When a neutral missing selenium atom (VSe) (site 4 of 4) in Sc2GeSe4 (R3m) (cell size N_atoms = 28) is calculated with rVV10, the DOS within ~0.4 eV of EF is 0.264 states/eV per atom. When the rubidium aluminum selenide RbAlSe2 (Ama2) is calculated with PET-MAD-S 1.6 (machine-learned potential), the formation enthalpy is -1.34 eV per atom. We ran DFT (r2SCAN) on the (100) facet of Mg-Pd-Al compound Mg2Pd5Al (Pbam) (film 13.5 angstroms in thickness) and found that its DOS within ~0.2 eV of EF is 0.303 states/eV per atom. We ran HSE03+SOC on Ga substituting for In (site 1 of 7) in In7As2Sb5 (P1) (1 in 14) and found that its calculated HOMO-LUMO gap is 0.050 eV. When a nickel atom occupying an indium lattice site (NiIn) (3-fold site) in indium selenide In3Se4 (R-3m) (sublattice concentration 1/12) is calculated with PBEsol+DMFT, the max. long-lived d moment (PM state) is 0.839 μB and the largest instantaneous d-electron local moment is 1.161 μB. When the Ti-Co-Ga compound TiCoGa2 (Cmcm) is calculated with DFT (r2SCAN), the formation enthalpy is -0.40 eV per atom. We ran hybrid DFT (HSE06) on the (11-20) facet of Ru-Ir-Ni-Al compound RuIrNi2Al4 (R-3m) (film 4.1 angstroms in thickness) and found that its work function Φ is 4.83 eV. When the Hf-Fe-Sn compound HfFe6Sn6 (P6/mmm) is calculated with DFT (PBEsol) (remark: not the ground state), the DOS within ~0.4 eV of EF is 0.851 states/eV per atom, the degree of spin polarisation around EF is -28.04 % and the maximum local spin moment is 2.167 μB. When Rb4CdZnSn2 (C2/m) is calculated with hybrid DFT (HSE06), the formation enthalpy is -0.19 eV per atom. We ran GAM on CsTiSeS2 (P-1) and found that its electron band mass is 1.44 m₀. When the (100) facet of Sr-Mg-Pd-Ga compound SrMgPd2Ga (I-4m2) (film 8.4 angstroms in thickness) is calculated with DFT (LDA) (remark: doubtful: it includes the strain energy of another functional's geometry), the surface energy is 1.08 J/m2. When ordered Hf0.6Zr0.4S0.4Se1.6 (Cm) is calculated with MACE-MPA-0+D3(BJ) (machine-learned potential), the formation enthalpy is -1.43 eV per atom.